Simulation summary

P at the Σ11 (113)[1-10] symmetric tilt grain boundary in fcc Ag, one solute atom per 0.70 nm²
functional: DFT-r2SCAN
remark: not checked against measurements
surface segregation energy from a substitutional site in bulk Ag, solute at its most stable site on either fracture surface (negative if bound): -0.78 eV